Computed values

Ga-site C in monoclinic Ga2O3 (C relaxed away from the tetrahedral Ga position, charge state +1) was studied in DFT-HSE06, where its shortest C–O distance among the neighbors of C and of its initial site equals 1.29 Å, its C–O stretching force constant for the nearest O among the neighbors of C and of its initial site equals 35.2 eV/Å², its interatomic distance from C to each of its 2nd to 3rd nearest O among the neighbours of C and of its original site equals 1.30 Å, its C–O stretching force constant for the 2nd to 3rd nearest O atoms among the neighbors of C and of its initial site equals 29.1 eV/Å², its 4th shortest C···O contact distance among O atoms adjacent to C or to its initial position equals 2.60 Å and its longitudinal spring constant between carbon and its 4th nearest oxygen atom among the neighbors of its relaxed and initial positions equals -1.6 eV/Å².